| compound | system | theory | remark | result |
|---|---|---|---|---|
| clean Ta(110) surface | surface Ta atom (bonded to 2 H and 10 Ta, and to C and Si of the adsorbate; 0.2 Å above the adsorbate-free surface's top heavy atom) beside the adsorbed product of the step SiHMe3 → SiMe3* + H*, surface coverage 0.81 nm⁻² | r2SCAN on r2SCAN+rVV10 geometries | the product may have lower forms | initial-state Bader charge of Ta (no core hole) 0.38 e; final-state Bader charge of Ta, including the core-hole charge -0.34 e |
| baddeleyite (ZrO2) | complex formed by a Cl dopant on an O site and a Ta dopant on a Zr site, charge -2, on the O site with 3 Zr at 2.05 to 2.16 Å, atom: Ta with 5 O at 2.02 to 2.22 Å, 1 Cl at 2.46 Å and 1 Zr at 2.71 Å, part of the defect | r²SCAN | - | ground-state partial charge on tantalum from Bader analysis 1.77 e |
| bare θ-TaN(0001), ending in Ta | surface Ta atom (bonded to 3 N, and to O of the adsorbate; level with the adsorbate-free surface's top heavy atom; one of 6 alike) beside reacted RuO4 (split into Ru (on Ta) and 4 × O (on Ta)), coverage 1.12 per nm² | r2SCAN on r2SCAN+rVV10 geometries | the surface is metastable, as it has a lower form; other products may be lower | initial-state Bader charge of Ta (no core hole) 1.23 e; final-state Bader charge of Ta, including the core-hole charge 0.63 e; initial-state Ta 4f7/2 CLS range over like atoms (max − min) 0.13 eV |